Calculations on barium orthosilicate [P2_1/m] with DFT (r2SCAN) yield a formation energy of -3.2 eV/atom. Experimentally, Ba2SiO4 (Pnma) has a formation enthalpy of -2287.8 kJ/mol (298 K).
Calculations on an In_Al center in Rb2LiAlF6 [P-3m1] (1 out of 6) with DFT (r2SCAN) yield a substitutional energy of 5.0 eV.
With hybrid DFT (HSE06), we obtain for the (001) face of CsAgBr2 [P4/nmm] (film thickness 10.1 Å) a calculated bandgap of 3.2 eV.
With DFT (r2SCAN), we obtain for Co3CuAl4 [P2/m] a formation energy of -0.3 eV/atom.
Calculations on the (100) face of thorium tetrachloride [I4_1/a] (film thickness 9.7 Å) with DFT (r2SCAN) yield a valence band maximum below the vacuum level of 8.6 eV.
With DFT (PBEsol), we obtain for the (010) face of Ge2SeTe [Cm] (film thickness 6.1 Å) an electron affinity χ of 4.3 eV.
With r2SCAN+D3(BJ)-ATM+SOC, we obtain for RbMgRhCl6 [P312] (remark: doubtful) an average electron effective mass of 6.02 mₑ.
With rVV10, we obtain for As substituting for Si in UOs2Si2 [Fmmm] (1 in 16) (remark: doubtful: it includes the strain energy of another functional's geometry) a substitutional energy of 1.0 eV.
Calculations on the (100) face of Ag2CuInSe4 [I-42m] (film thickness 7.1 Å) with PBEsol+DMFT yield a max. long-lived d moment (PM state) of 0.032 μ_B, a largest unscreened (instantaneous) d-shell local moment of 0.449 μ_B and a quasiparticle mass enhancement of 1.006.
Calculations on a sheet of Bi2Sb4SeTe8 [C2/m] (layer count 1) with HSEsol yield an average electron effective mass of 0.11 mₑ.
Calculations on a Ni_Al center in theta-Al2Cu (doped with 25% nickel) with DFT (PBEsol) yield a DOS within ~0.4 eV of E_F of 0.415 states/eV per atom.
With DFT (PBEsol), we obtain for Sr3Au2Sn [P4/mmm] a B_0 of 43 GPa.